Computed values

compound; method; reacting Sc-Br bond length in reactant 1 [angstrom]; Sc–Br Mayer bond order in the first reactant (reacting bond); Hirshfeld partial charge on the Sc atom of the first reactant [e]; reacting H-F bond distance in reactant 2 [angstrom]; Mayer bond index for the H-F bond that reacts in the second reactant
the gas-phase protolysis ScBr2F + HF → ScBrF2 + HBr; ωB97X-D3(BJ); 2.43; 1.06; 0.73; 0.93; 0.97